AuAsP2Se7 (C2, no. 5) was studied in r2SCAN+rVV10 (remark: doubtful: it includes the strain energy of another functional's geometry), where its formation enthalpy equals 0.04 eV atom⁻¹.
Mo3ReS5Se3 (Pm, no. 6) was studied in PBE+D3(BJ), where its cell parameter a equals 5.492 Å, its unit cell dimension b equals 3.164 Å, its unit-cell edge length c equals 12.34 Å, its density equals 6.749 g/cm3, its mean nearest-neighbour distance equals 2.428 Å and its conventional unit cell angle β equals 90.09 deg.